K2Pd3Te4 (Fmmm), Se substituting for Te, 1 in 16
functional: HSE12
calculated widest band gap in the vicinity of the Fermi level: 1.237 eV
calculated energy separation between the highest filled and lowest empty states: 1.237 eV

ordered Pb3Sn2S3Te0.5Se1.5 (Cm)
functional: DFT-r2SCAN
remark: doubtful: it includes the strain energy of another functional's geometry
formation energy from the elements: -0.53 eV/atom

ordered TiNiGe0.5Si0.5 (Pmc21)
functional: DFT-r2SCAN
volume per atom: 13.3 Å3/atom

MgLa2Y (P4mm)
functional: MS-B86bl
calculated band gap Eg: 0.00 eV

MgPd2Ga (Fm-3m), neutral Ga_Mg center, periodic cell with 32 atoms
functional: LAK
DOS near EF (about ±0.4 eV): 0.361 states/eV per atom

Y3IrAl3SnGe (P3)
functional: optB86b-vdW
DOS near EF (about ±0.4 eV): 0.300 states/eV per atom

MgNi6In5 (C2/m), (100) face, 6.5 Å thick film
functional: r2SCAN+rVV10
DOS near EF (about ±0.2 eV): 0.568 states/eV per atom

beta-tungsten silicide, Pt_W center, site fraction 1/9
functional: DFT (LDA)
remark: doubtful: it includes the strain energy of another functional's geometry
energy of substitution: 2.08 eV

Ag4Au4Ga2Sb (C2/m)
functional: r2SCAN-L
volume per atom: 18.6 Å3/atom

HfNb5Pd4Al6 (Amm2)
functional: DFT-HSE06
calculated band gap Eg: 0.00 eV

Mg4YPt2 (P42/mnm), (001) face, 6.7 Å thick film
functional: DFT-PBEsol
surface energy: 1.18 J m-2

SrCrNiP2 (I-4m2), (100) face, 7.6 Å thick film
functional: DFT-r2SCAN
remark: doubtful
surface energy: 1.47 J m-2